When an O atom (bonded to 2 In and 1 Ga; 3.24 Å from the defect) at an O vacancy (charge +2; the missing O was bonded to 2 In and 1 Ga; nearest metals In at 2.0 Å, In at 2.1 Å, Ga at 2.4 Å, In at 2.9 Å and Ga at 3.4 Å) in amorphous In-Ga oxide (In:Ga = 2:1) is calculated with LAK on r2SCAN geometries (remark: such values missed their lab check; a learned potential made the glass; includes a lasting rearrangement of the glass), the ¹⁷O quadrupole coupling constant (C_Q) is 4.83 MHz. When an O atom (bonded to 1 Ga and 3 Zn; 2.82 Å from the defect) at interstitial H (charge -1; as H on metal; nearest metals Zn at 1.6 Å, Zn at 2.0 Å, Zn at 3.2 Å, Ga at 3.2 Å and Zn at 3.5 Å) in amorphous Ga-Zn oxide (Ga:Zn = 1:1) is calculated with HSE06 on r2SCAN geometries (remark: such values missed their lab check; a learned potential made the glass; usually not the lowest form at this charge), the ¹⁷O quadrupole coupling constant (C_Q) is -4.11 MHz. When an O atom (bonded to 2 In and 2 Zn; 2.88 Å from the defect) at an O vacancy (charge +2; the missing O was bonded to 1 In and 3 Zn; nearest metals Zn at 2.1 Å, Zn at 2.3 Å, In at 2.6 Å, Zn at 2.9 Å and Zn at 2.9 Å) in amorphous In-Zn oxide (In:Zn = 1:2) is calculated with HSE06 on r2SCAN geometries (remark: such values missed their lab check; a learned potential made the glass; the sign means little, as η is near 1), the ¹⁷O quadrupole coupling constant (C_Q) is 2.00 MHz. We ran LAK on r2SCAN geometries on an O atom (bonded to 3 Ga at 1.85 to 1.87 Å) in amorphous In-Ga-Zn-O (In:Ga:Zn = 1:4:1) (defect-free, quenched sample 3) (remark: such values missed their lab check; a learned potential made the glass) and found that its ¹⁷O quadrupole coupling constant (C_Q) is 4.81 MHz. We ran r²SCAN on an O atom (bonded to 4 In; 2.86 Å from the defect) at interstitial H (charge +1; as a hydroxyl; nearest metals In at 2.3 Å, In at 2.6 Å, In at 2.7 Å, In at 2.9 Å and In at 3.3 Å) in amorphous In-Ga-Zn-O (In:Ga:Zn = 3:1:1) (remark: such values missed their lab check; a learned potential made the glass; includes a lasting rearrangement of the glass; the sign means little, as η is near 1) and found that its ¹⁷O quadrupole coupling constant (C_Q) is 2.15 MHz and its quadrupolar asymmetry parameter η_Q is 0.90. When an O atom (bonded to 3 In and 1 Ga; 3.94 Å from the defect) at interstitial H (charge +1; as a hydroxyl; nearest metals Ga at 2.5 Å, In at 2.5 Å, Ga at 2.7 Å, In at 2.7 Å and Ga at 3.0 Å) in amorphous In-Ga oxide (In:Ga = 3:1) is calculated with HSE06 on r2SCAN geometries (remark: such values missed their lab check; a learned potential made the glass; includes a lasting rearrangement of the glass), the ¹⁷O quadrupole coupling constant (C_Q) is 2.44 MHz. We ran HSE06 on r2SCAN geometries on an O atom (bonded to 2 Ga and 1 Zn; 2.78 Å from the defect) at interstitial H (charge +1; as a hydroxyl; nearest metals Zn at 2.3 Å, Ga at 2.4 Å, Zn at 2.5 Å, Ga at 2.6 Å and Zn at 3.1 Å) in amorphous In-Ga-Zn-O (In:Ga:Zn = 1:1:4) (remark: such values missed their lab check; a learned potential made the glass; includes a lasting rearrangement of the glass) and found that its ¹⁷O quadrupole coupling constant (C_Q) is 6.03 MHz. We ran LAK on r2SCAN geometries on an O atom (bonded to 1 Ga and 3 Zn at 1.88 to 2.04 Å) in amorphous Ga-Zn oxide (Ga:Zn = 1:2) (defect-free, quenched sample 6) (remark: such values missed their lab check; a learned potential made the glass) and found that its ¹⁷O quadrupole coupling constant (C_Q) is -2.68 MHz. When an O atom (bonded to 2 Ga and 2 Zn; 3.98 Å from the defect) at interstitial H (charge -1; as a hydroxyl; nearest metals Zn at 2.3 Å, Zn at 2.4 Å, Zn at 2.6 Å, Ga at 2.8 Å and Ga at 3.5 Å) in amorphous In-Ga-Zn-O (In:Ga:Zn = 1:2:1) is calculated with HSE06 on r2SCAN geometries (remark: such values missed their lab check; a learned potential made the glass; metals trap two of the electrons, and in HSE06 such forms are almost never as stable as charge +1; includes a lasting rearrangement of the glass), the ¹⁷O quadrupole coupling constant (C_Q) is 5.10 MHz. We ran HSE06 on r2SCAN geometries on an O atom (bonded to 2 In and 1 Zn; to 2 In, 1 Ga and 1 Zn without the defect; 3.52 Å from the defect) at interstitial H (charge +1; as a hydroxyl; nearest metals In at 2.6 Å, In at 2.7 Å, Ga at 2.7 Å, In at 2.8 Å and In at 3.0 Å) in amorphous In-Ga-Zn-O (In:Ga:Zn = 2:1:2) (remark: such values missed their lab check; a learned potential made the glass) and found that its ¹⁷O quadrupole coupling constant (C_Q) is 3.88 MHz. When an O atom (bonded to 1 In and 3 Zn; 3.10 Å from the defect) at an O vacancy (charge +2; the missing O was bonded to 4 Zn; nearest metals Zn at 1.9 Å, Zn at 2.0 Å, Zn at 2.1 Å, Zn at 2.9 Å and Zn at 3.3 Å) in amorphous InZnO_x (In/Zn = 1/5) is calculated with r²SCAN (remark: such values missed their lab check; a learned potential made the glass), the ¹⁷O quadrupole coupling constant (C_Q) is 0.95 MHz and the quadrupolar asymmetry parameter η_Q is 0.43. We ran r²SCAN on an O atom (bonded to 3 In; to 3 In and 1 Zn without the defect; 3.22 Å from the defect) at an O vacancy with one H 2.6 Å away (charge -1; as H on metal; the missing O was bonded to 3 In; the metals nearest to the vacant site are In at 1.9 Å, In at 2.2 Å, In at 2.3 Å, In at 2.9 Å and Zn at 3.2 Å) in amorphous In-Ga-Zn oxide (In:Ga:Zn = 10:1:1) (remark: such values missed their lab check; a learned potential made the glass; it may ionize in a larger cell; metals trap two of the electrons, and in HSE06 such forms are almost never as stable as charge +1) and found that its ¹⁷O quadrupole coupling constant (C_Q) is 2.75 MHz and its quadrupolar asymmetry parameter η_Q is 0.65. We ran r²SCAN on an O atom (bonded to 3 In; 3.18 Å from the defect) at interstitial H (charge +1; as a hydroxyl; nearest metals In at 2.5 Å, In at 2.6 Å, In at 2.7 Å, In at 2.8 Å and In at 3.2 Å) in amorphous InZnO_x (In/Zn = 5/1) (remark: such values missed their lab check; a learned potential made the glass) and found that its ¹⁷O quadrupole coupling constant (C_Q) is 5.04 MHz and its quadrupolar asymmetry parameter η_Q is 0.28. We ran HSE06 on r2SCAN geometries on an O atom (bonded to 2 In and 2 Zn; to 3 In and 2 Zn without the defect; 3.05 Å from the defect) at an O vacancy (charge +2; the missing O was bonded to 3 In and 1 Zn; nearest metals In at 2.3 Å, In at 2.3 Å, Zn at 2.5 Å, In at 2.5 Å and Ga at 3.4 Å) in amorphous In-Ga-Zn-O (In:Ga:Zn = 3:2:1) (remark: such values missed their lab check; a learned potential made the glass; includes a lasting rearrangement of the glass) and found that its ¹⁷O quadrupole coupling constant (C_Q) is -4.05 MHz. We ran HSE06 on r2SCAN geometries on an O atom (bonded to 3 In and 1 Zn; 2.94 Å from the defect) at interstitial H (charge -1; as H on metal; nearest metals In at 1.8 Å, In at 2.1 Å, Ga at 2.7 Å, Ga at 2.8 Å and In at 3.2 Å) in amorphous In-Ga-Zn oxide (In:Ga:Zn = 2:3:1) (remark: such values missed their lab check; a learned potential made the glass; the structure isn't a minimum in HSE06; usually not the lowest form at this charge; includes a lasting rearrangement of the glass) and found that its ¹⁷O quadrupole coupling constant (C_Q) is -2.95 MHz. We ran r2SCAN with semicore states on an O atom (bonded to 3 Ga at 1.80 to 2.05 Å) in amorphous Ga-Zn oxide (Ga:Zn = 5:1) (defect-free, quenched sample 3) (remark: such values missed their lab check; a learned potential made the glass) and found that its ¹⁷O quadrupole coupling constant (C_Q) is 4.65 MHz.